Ba3HfS5 (I4/mcm) by PBE → heat of formation -1.93 eV per atom
AgCdAs (F-43m) by r2SCAN → heat of formation -0.04 eV per atom
Rb3P2Br9 (P-3m1) by r2SCAN+rVV10 → heat of formation -1.09 eV per atom
BaCo2(PO4)2·H2O (C2) by r2SCAN → heat of formation -2.09 eV per atom
SrHg2 (Imma) by r2SCAN → heat of formation -0.56 eV per atom
SrSO4 (I41/amd) by r2SCAN → heat of formation -2.38 eV per atom [experiment: SrSO4 (Pnma): formation enthalpy -346.5 kcal/mol (298 K, precipitate)]
KMnScF6 (P4/nmm) by r2SCAN+U → heat of formation -3.60 eV per atom
Mn2VO4 (Cmc21) by r2SCAN → heat of formation -2.23 eV per atom
Na3AuTe (P4/nmm) by r2SCAN → heat of formation -0.75 eV per atom
Cu6TaVS8 (P-4m2) by r2SCAN → heat of formation -0.72 eV per atom
FeMo2O6 (P42/mnm) by r2SCAN → heat of formation -1.96 eV per atom
Sr3VN3 (Cmcm) by r2SCAN+rVV10 → heat of formation -1.15 eV per atom
Ba2Yb(BO3)2 (C2/m) by r2SCAN → heat of formation -3.06 eV per atom
CsClO4 (F-43m) by r2SCAN → heat of formation -0.68 eV per atom [experiment: CsClO4 (H0_2, Pnma): formation enthalpy -434.4 kJ/mol (298.15 K)]
Co(SO4)F (C2/c) by r2SCAN+U → heat of formation -1.54 eV per atom
beta-NbRu by r2SCAN → heat of formation -0.21 eV per atom
tetragonal Ba2CoSi2O7 by PBEsol → heat of formation -2.64 eV per atom
BaB2C2 (I4/mcm) by r2SCAN → heat of formation -0.30 eV per atom
UO3 (Pm-3m) by r2SCAN+U → heat of formation -3.13 eV per atom [experiment: formation enthalpy -291.5 kcal/mol (δ, cubic, 298 K)]
UIrPN (P4/nmm) by r2SCAN → heat of formation -1.29 eV per atom
LiCaGaF6 (P-31c) by PBE → heat of formation -3.16 eV per atom
LaSnSbP (P4/nmm) by PBE → heat of formation -0.71 eV per atom
Hf2VCo4NiB2 (P4/mbm) by r2SCAN → heat of formation -0.44 eV per atom
NaPH2 (Cmcm) by r2SCAN → heat of formation -0.23 eV per atom